[AK13] SrCa₃Te₂S₂ [Cmmm], -1.5% biaxial strain parallel to (001): orientationally averaged electronic relative permittivity εr,∞ = 4.673, polarization-averaged long-wavelength refractive index = 2.162